Simulation summary

rhombohedral Y2C (0001) contact on t-ZrO2 (101); r2SCAN+rVV10 with HSE06 band edges (remark: this method failed a lab check: a barrier's change between two metals on one substrate); electron Schottky barrier: 0.281 eV; hole Schottky barrier: 5.41 eV
rhombohedral Hf8CN4 (#166); r2SCAN meta-GGA; bulk elastic modulus: 205 GPa
tetragonal Ta2B (001) contact on cubic BeS (110); r2SCAN+rVV10 with HSE06 band edges (remark: this method failed a lab check: a barrier's change between two metals on one substrate); electron Schottky barrier: 1.22 eV; hole Schottky barrier: 2.86 eV
face-centered cubic Pb (111) on a hexagonal CaIn2P2 (0001) substrate; r2SCAN+rVV10 (remark: this method failed a lab check: work of separation); work of separation per unit area: 1.43 J/m²
β-BeO2H2 (001) on a hexagonal CuI (10-10) substrate; r2SCAN+rVV10 with HSE06 band edges; valence band offset Ev(BeO2H2) − Ev(CuI): -4.02 eV; conduction band offset Ec(BeO2H2) − Ec(CuI): 0.994 eV
tetragonal FePt (101) on a monoclinic ZrO2 (110) substrate; r2SCAN+rVV10; shortest interfacial contact distance: 1.92 Å; interface dipole Δ: 1.17 eV
I4/mmm In(101) on Fd-3m LiZn(111); r2SCAN+rVV10; work of separation per unit area: 1.33 J/m²; shortest interfacial contact distance: 2.74 Å; contact potential Vc: 1.05 eV
cubic Ca3BiN (100) on a tetragonal Ca4As2O (001) substrate; r2SCAN+rVV10; work of separation per unit area: 1.04 J/m²; shortest interfacial contact distance: 2.19 Å; interface dipole Δ: -0.591 eV
tetragonal TaAu (#123); r2SCAN meta-GGA; density: 18.12 g cm⁻³; energy above the lowest-energy combination of other phases: 103 meV atom⁻¹; E_coh: 5.73 eV/atom; D(EF): 0.59 per eV per atom
tetragonal PaAs2 (001) contact on ReO3-type ScF3 (100); r2SCAN+rVV10 with HSE06 band edges (remark: this method failed a lab check: a barrier's change between two metals on one substrate); electron Schottky barrier: 2.59 eV; hole Schottky barrier: 6.20 eV
monoclinic CaGa4O7 (110) on a trigonal Ge2As2Te5 (0001) substrate; r2SCAN+rVV10 with HSE06 band edges; valence band offset Ev(CaGa4O7) − Ev(Ge2As2Te5): -2.39 eV; conduction band offset Ec(CaGa4O7) − Ec(Ge2As2Te5): 1.64 eV
trigonal Ag2F (10-10) on a L12 NbRh3 (110) substrate; r2SCAN+rVV10; work of separation per unit area: 2.77 J/m²; shortest interfacial contact distance: 2.01 Å; contact potential Vc: 1.03 eV
Cmc21 MoP2(010) on Cmc21 WP2(010); r2SCAN+rVV10; work of separation per unit area: 3.50 J/m²; shortest interfacial contact distance: 2.50 Å; contact potential Vc: -0.121 eV
I4/mmm CaO2(001) on I41/a HfGeO4(112), fit 2; r2SCAN+rVV10 with HSE06 band edges; valence band offset Ev(CaO2) − Ev(HfGeO4): 0.0951 eV; conduction band offset Ec(CaO2) − Ec(HfGeO4): -1.04 eV
polar orthorhombic ZrO2 (110) on an orthorhombic Gd3NbO7 (100) substrate, coincidence cell 2; r2SCAN+rVV10; work of separation per unit area: 2.48 J/m²; shortest interfacial contact distance: 1.93 Å; interface dipole Δ: 1.48 eV
monoclinic TaON (11-1) on a cubic KHgF3 (100) substrate; r2SCAN+rVV10; work of separation per unit area: 1.62 J/m²; shortest interfacial contact distance: 2.04 Å; interface dipole Δ: 1.48 eV